DFT results

Compound  Symmetry  Functional  Remark  Average electron effective mass [m₀]
MgSeO  P213  MGGAC  doubtful  1.32
Mg2GeO4  P-3m1  DFT-PBEsol  -  0.37
Be2Hg2MgS5  Imm2  DFT-r2SCAN  -  0.23
Pb3ZrTi2O9  P4mm  r²SCAN+rVV10  doubtful: it relaxed to a cell whose proportions differ from the given one's by over 8%  0.88
GaLiSSe  I212121  DFT-r2SCAN  -  0.32
MgPb4Se4S  Immm  DFT-PBEsol  -  0.17
SrCaO4  C2  MVS  -  1.21
VTaZnO6  P1  HLE16  doubtful  6.60